Computed values

When V_O with added S near the a-HfO₂/a-InGaZnO₄ interface (5.7 Å into the amorphous HfO2 from interface 1) is calculated with HSE06 hybrid DFT (remark: one site in one model; a metastable level; the passivant doesn't stay bonded at the defect; the defect moves or rebonds away from this site; includes a wider rearrangement of the stack; its depth differs with its charge; this method missed its lab check), the (+3/+2) charge transition level above the VBM of amorphous InGaZnO₄ is 1.54 eV.
We ran TASK on C_O with added H near the a-Al₂O₃/a-InGaZnO₄ interface (6.3 Å into the amorphous InGaZnO4 from interface 2) (remark: one site in one model; a metastable level in HSE06; includes a wider rearrangement of the stack; its depth differs with its charge; the same calculation in HSE06 missed its lab check) and found that its (+3/+2) charge transition level above the VBM of amorphous InGaZnO₄ is 1.04 eV and its (+2/+1) charge transition level above the VBM of amorphous InGaZnO₄ is 1.24 eV.
We ran r2SCAN meta-GGA on an O vacancy with added 2 H near the interface of amorphous SiO2 on amorphous InGaZnO4 (5.6 Å into the amorphous SiO2 from interface 1) (remark: one site in one model; one charge is only metastable; the passivant doesn't stay bonded at the defect; includes a wider rearrangement of the stack; an unsure charge correction; its depth differs with its charge; the same calculation in HSE06 missed its lab check) and found that its (+4/+3) charge transition level above the VBM of amorphous InGaZnO₄ is 3.35 eV.